formula & symmetry & system & theory & remark & result \\
\hline
AlIn2N2As & P3m1, #156 & - & PBE+D3 & doubtful: the cell is unstable against strain in DFT & elastic constant C11 143.6 GPa; elastic constant C12 64.06 GPa; elastic constant C13 14.36 GPa; elastic constant C33 63.98 GPa; elastic constant C44 -29.16 GPa \\
KLiS2 & P63/mmc & - & MACE-MPA-0+D3(BJ) (machine-learned potential) & - & elastic constant C11 -38.54 GPa; elastic constant C12 122.4 GPa; elastic constant C13 14.73 GPa; elastic constant C33 47.19 GPa; elastic constant C44 4.14 GPa \\
MoTiPb2O6 & I4/m, #87 & - & CHGNet 0.3.0 (machine-learned potential) & - & elastic constant C11 185.5 GPa; elastic constant C12 107.9 GPa; elastic constant C13 115.3 GPa; elastic constant C33 234.2 GPa; elastic constant C44 -31.23 GPa \\
Al2Mo & I4/mmm, #139 & - & PET-OMat-S (machine-learned potential) & doubtful: the cell is unstable against strain in DFT & elastic constant C11 117.8 GPa; elastic constant C12 219.1 GPa; elastic constant C13 99.96 GPa; elastic constant C33 224.2 GPa; elastic constant C44 90.93 GPa \\
BiNiCuAg & F-43m, #216 & - & PET-OMat-S (machine-learned potential) & - & elastic constant C11 92.11 GPa; elastic constant C12 99.88 GPa; elastic constant C44 -0.23 GPa \\
Ge5C3 & P3m1 & - & PET-OMAD-S (machine-learned potential) & - & elastic constant C11 249.0 GPa; elastic constant C12 76.91 GPa; elastic constant C13 21.20 GPa; elastic constant C33 92.72 GPa; elastic constant C44 -36.81 GPa \\
BiCuO2 & R-3m, #166 & - & SevenNet-l3i5 (machine-learned potential) & - & elastic constant C11 92.93 GPa; elastic constant C12 192.5 GPa; elastic constant C13 81.50 GPa; elastic constant C33 126.3 GPa; elastic constant C44 -93.53 GPa \\
CaK2NI & P4/mmm, #123 & - & PET-MAD-S 1.6 (machine-learned potential) & - & elastic constant C11 38.76 GPa; elastic constant C12 0.30 GPa; elastic constant C13 14.26 GPa; elastic constant C33 114.9 GPa; elastic constant C44 19.60 GPa \\
NiIr5Ti4 & P4/mmm, #123 & - & MACE-MPA-0 (machine-learned potential) & - & elastic constant C11 163.6 GPa; elastic constant C12 251.7 GPa; elastic constant C13 152.2 GPa; elastic constant C33 366.0 GPa; elastic constant C44 67.25 GPa \\
AlWTa & P-6m2, #187 & - & r²SCAN & doubtful: the cell is unstable against strain in DFT & elastic constant C11 369.2 GPa; elastic constant C12 176.7 GPa; elastic constant C13 40.69 GPa; elastic constant C33 455.9 GPa; elastic constant C44 -58.93 GPa \\
ZnPbTe2 & P-4m2, #115 & - & PBEsol+U & doubtful: the cell is unstable against strain in DFT & elastic constant C11 46.77 GPa; elastic constant C12 21.35 GPa; elastic constant C13 34.37 GPa; elastic constant C33 62.18 GPa; elastic constant C44 -17.65 GPa \\
SbBN2 & R3m, #160 & - & PET-OMat-S (machine-learned potential) & - & elastic constant C11 340.3 GPa; elastic constant C12 153.9 GPa; elastic constant C13 16.61 GPa; elastic constant C33 161.6 GPa; elastic constant C44 -13.68 GPa \\
Sc2CuSnN4 & P-6m2 & - & PET-OMAD-S (machine-learned potential) & - & elastic constant C11 186.9 GPa; elastic constant C12 189.0 GPa; elastic constant C13 113.4 GPa; elastic constant C33 155.5 GPa; elastic constant C44 49.78 GPa \\
CaSi2 & P6/mmm & on the lattice of BaSi2 & PET-OMAD-S (machine-learned potential) & - & elastic constant C11 15.57 GPa; elastic constant C12 93.42 GPa; elastic constant C13 -0.09 GPa; elastic constant C33 27.10 GPa; elastic constant C44 3.29 GPa \\
SnIn5 & R32, #155 & - & MACE-MPA-0 (machine-learned potential) & - & elastic constant C11 33.79 GPa; elastic constant C12 31.37 GPa; elastic constant C13 25.48 GPa; elastic constant C33 46.56 GPa; elastic constant C44 -0.05 GPa \\
Sn2ZnCuO6 & R3, #146 & - & MACE-MPA-0 (machine-learned potential) & - & elastic constant C11 241.4 GPa; elastic constant C12 153.0 GPa; elastic constant C13 95.54 GPa; elastic constant C33 202.6 GPa; elastic constant C44 -1.94 GPa \\
CdNa2Se2O6 & R-3m, #166 & - & MACE-MPA-0 (machine-learned potential) & - & elastic constant C11 72.90 GPa; elastic constant C12 45.51 GPa; elastic constant C13 10.75 GPa; elastic constant C33 45.86 GPa; elastic constant C44 -47.36 GPa \\
ScPtAgGa & F-43m & - & MACE-MPA-0 (machine-learned potential) & - & elastic constant C11 92.38 GPa; elastic constant C12 109.0 GPa; elastic constant C44 20.59 GPa \\
SrSiSb2 & P3m1, #156 & - & MACE-MPA-0 (machine-learned potential) & doubtful: it relaxed to a cell whose proportions differ from the given one's by over 8% & elastic constant C11 17.89 GPa; elastic constant C12 17.92 GPa; elastic constant C13 23.90 GPa; elastic constant C33 66.48 GPa; elastic constant C44 -42.75 GPa \\
LiBiO2 & P4mm & - & vdW-DF2 & doubtful: the cell is unstable against strain in DFT & elastic constant C11 87.92 GPa; elastic constant C12 104.7 GPa; elastic constant C13 6.58 GPa; elastic constant C33 39.15 GPa; elastic constant C44 3.08 GPa \\
SnZnSe2 & P3m1 & - & PET-OMat-S (machine-learned potential) & - & elastic constant C11 56.15 GPa; elastic constant C12 23.01 GPa; elastic constant C13 11.81 GPa; elastic constant C33 21.91 GPa; elastic constant C44 -19.37 GPa \\
Al2CoTi & Fm-3m, #225 & - & EAM (force field) & doubtful: the cell is unstable against strain in DFT & elastic constant C11 37.76 GPa; elastic constant C12 91.35 GPa; elastic constant C44 34.96 GPa \\
Ti & Im-3m & - & GGA-PBE & doubtful: the cell is unstable against strain in DFT & elastic constant C11 95.32 GPa; elastic constant C12 114.9 GPa; elastic constant C44 39.03 GPa \\
PbCs2BrI5 & I4mm, #107 & - & PET-OMAD-S (machine-learned potential) & - & elastic constant C11 13.75 GPa; elastic constant C12 14.41 GPa; elastic constant C13 8.24 GPa; elastic constant C33 13.80 GPa; elastic constant C44 5.42 GPa \\